Crystal & Space group & Case & Theory & Remark & Result \\
\hline
stannite Ag$_2$ZnSnTe$_4$ & - & - & B3PW91 & - & calculated maximum gap around the Fermi energy 0.709 eV; calculated energy gap between occupied and unoccupied states 0.709 eV \\
Cs2LiAgBr2Cl2 & Pmm2 & - & r2SCAN+D3(BJ) & - & V/N 31.7 Å³/atom \\
K$_2$GeF$_6$ (potassium hexafluorogermanate) & P-3m1 & - & HSE06@PBE & - & calculated E$_{gap}$ 8.46 eV \\
Nb$_2$V$_3$Rh & P6$_3$/mmc & zirconium incorporated on the niobium sublattice, substitution level 1/12 & BEEF-vdW & - & electronic DOS in a window of about ±0.4 eV centered on the Fermi energy 1.119 states/eV per atom \\
ZrAl$_3$ (zirconium trialuminide) & C2/m & neutral aluminum monovacancy (site 1 of 3), simulation box of 32 atoms & r²SCAN & - & electronic DOS in a window of about ±0.4 eV centered on the Fermi energy 0.298 states/eV per atom \\
HfSn$_2$S$_2$Se$_4$ & - & isolated sheet & HSE06 & - & CBM depth below vacuum 5.34 eV \\
AgSAsO & P21 & neutral As-on-S antisite (site 1 of 2), 32-atom cell, from the pure elements & PBEsol & - & E$_{form}$ 1.46 eV \\
Ba$_2$PtSi & R3m & - & PBEsol & without LO-TO splitting & top zone-centre optical mode 277 1/cm \\
MgGaAlSeS$_2$Te & P1 & - & PET-OMat-S (machine-learned potential) & - & Voigt–Reuss–Hill shear modulus 19.52 GPa; modulus of elasticity (Hill average) 49.30 GPa; maximum phonon frequency at Γ (simulation cell) 413.7 1/cm; formation energy referenced to the P1 phases of MgGaAlSe$_3$Te and MgGaAlS$_3$Te 1.541 meV atom⁻¹; Poisson's ratio ν$_H$ in the Hill approximation 0.263; speed of sound (longitudinal, polycrystalline) 4.133 km/s \\
AgAl$_6$ & R-3m & neutral aluminum self-interstitial, Ag-rich limit, 28-atom supercell & HSE06 & doubtful: it includes the strain energy of another functional's geometry & E$_{form}$ 3.96 eV \\
Zr$_6$NO & P-31c & - & r2SCAN+D3(BJ)-ATM & - & electronic DOS in a window of about ±0.4 eV centered on the Fermi energy 0.620 states/eV per atom \\
PbSn$_2$S$_3$ & P-3m1 & (11-20) surface plane, film 8.2 angstroms in thickness & PBEsol & - & CBM depth below vacuum 3.61 eV \\